{"formula": "W2MoGe2Si4", "sg": "#8", "xc": "PBEsol", "lattice parameter a [Å]": 8.565, "b [Å]": 3.232, "unit-cell parameter c [Å]": 9.719, "calculated density [g/cm^3]": 9.616, "mean NN distance [Å]": 2.603, "cell angle beta (conventional cell) [°]": 112.2}
{"formula": "GaAlNP", "sg": "#25", "case": "-1% biaxial strain parallel to (010)", "xc": "MACE-MPA-0 (machine-learned potential)", "elastic strain energy [meV per atom]": 1.714, "avg. in-plane stress (+ = tension) [GPa]": -1.772}
{"formula": "Ga3Al3P4As2", "sg": "#25", "xc": "PBEsol+D3(BJ)", "remark": "doubtful: it includes the strain energy of another functional's geometry", "heat of formation [eV/atom]": -0.38}
{"formula": "HfPtS4", "sg": "P2/m", "case": "-2% uniaxial strain along [100]", "xc": "MACE-MPA-0+D3(BJ) (machine-learned potential)", "mean atomic volume [Å³/atom]": 19.7}
{"formula": "SnSi3O8", "sg": "C2", "xc": "rigid-ion Morse (force field)", "incompressibility [GPa]": 10}
{"formula": "KCO2", "sg": "C2/m", "xc": "r2SCAN", "remark": "doubtful", "CBM effective mass [m₀]": 3.92}
{"formula": "PbSe", "case": "isolated sheet, uniaxial ΔL/L_0 = +1% along the in-plane direction orthogonal to a shortest lattice vector", "xc": "revPBE", "CBM effective mass [m₀]": 0.12}
{"formula": "TaNbC2", "sg": "Pmm2", "case": "on the lattice of TaNbN2", "xc": "PBEsol", "remark": "without LO-TO splitting", "top zone-centre optical mode [1/cm]": 630}
{"formula": "MgCr2Si2O8", "sg": "P-3c1", "xc": "PBE+U", "magnetization M [Bohr magnetons per atom]": 0.46}
{"formula": "Sn3Ge8Si3", "sg": "#8", "case": "+2.25% axial strain in the [001] direction", "xc": "SevenNet-0 (machine-learned potential)", "elastic strain energy [meV per atom]": 1.646, "uniaxial stress (+ tensile, − compressive) [GPa]": 0.949}
{"formula": "Zn2SSe", "sg": "P3m1", "case": "-1% biaxial strain in the (0001) plane", "xc": "Stillinger-Weber (force field)", "mean atomic volume [Å³/atom]": 21.1}
{"formula": "HfZrO4", "sg": "P-4m2", "case": "+1.6% biaxial strain in the (001) plane", "xc": "PBE", "remark": "without LO-TO splitting", "top zone-centre optical mode [1/cm]": 616}